BaZnGa2Ge (F222) (F222 site ordering) was studied in optB88-vdW (remark: doubtful: it includes the strain energy of another functional's geometry), where its ΔE_f equals -0.4 eV atom⁻¹.